Computed values

Q: What does LDA give for a (010)-oriented surface of InGaAlBSb4 [Cm] (8.5 Å film)?
A: The ionization potential (IP) is 5.0 eV.